Simulation summary

[r²SCAN] cadmium copper silicide (CdCuSi) (No. 216): bulk resistivity at room temperature = 10.5 micro-ohm cm